First-principles data

RbLiS (space group P4/nmm) by r2SCAN -> σ (p = 10¹⁹ cm⁻³, 300 K, AMSET) 9 S/cm